{"compound": "tetragonal TaZrCo4Mo2", "space_group": "P-4m2", "method": "DFT (PBEsol)", "electronic density of states near the Fermi level (within about 0.2 eV) [states/eV per atom]": 0.975}
{"compound": "tetragonal TiAgZn6", "space_group": "P4/mmm", "method": "r2SCAN meta-GGA", "electronic density of states near the Fermi level (within about 0.2 eV) [states/eV per atom]": 0.345}
{"compound": "YZrPt6", "space_group": "P4/mmm", "method": "HISS", "electronic density of states near the Fermi level (within about 0.2 eV) [states/eV per atom]": 0.316}
{"compound": "cubic TiCo", "space_group": "Pm-3m", "method": "HSE06 hybrid DFT", "electronic density of states near the Fermi level (within about 0.2 eV) [states/eV per atom]": 0.296, "spin polarization near the Fermi level [%]": 60.02, "largest local spin magnetic moment μ_spin [μ_B]": 1.598}
{"compound": "FeNi5", "space_group": "P-62m", "system": "on the lattice of PdNi5", "method": "DFT (PBEsol)", "electronic density of states near the Fermi level (within about 0.2 eV) [states/eV per atom]": 1.141, "spin polarization near the Fermi level [%]": -70.70, "largest local spin magnetic moment μ_spin [μ_B]": 2.811, "magnetocrystalline anisotropy K per atom (K > 0 for an easy axis) [meV per atom]": 0.021, "MAE per unit volume (positive for easy-axis anisotropy) [MJ/m³]": 0.296, "orbital magnetic moment μ_L of the most magnetic species [μ_B]": 0.052}
{"compound": "hexagonal LaB4C4", "space_group": "P-6m2", "system": "biaxially strained by -1.2% in the (0001) plane", "method": "AM05", "electronic density of states near the Fermi level (within about 0.2 eV) [states/eV per atom]": 0.365}
{"compound": "tetragonal Sr2FeIr4Ge3", "space_group": "P-4m2", "system": "uniaxial strain ε = -0.75% along [110]", "method": "MGGAC", "electronic density of states near the Fermi level (within about 0.2 eV) [states/eV per atom]": 0.480, "spin polarization near the Fermi level [%]": -30.32, "largest local spin magnetic moment μ_spin [μ_B]": 3.257}
{"compound": "Mn2Pt", "space_group": "P-3m1", "system": "at 20 GPa", "method": "DFT (PBEsol)", "electronic density of states near the Fermi level (within about 0.2 eV) [states/eV per atom]": 0.960, "largest local spin magnetic moment μ_spin [μ_B]": 3.221}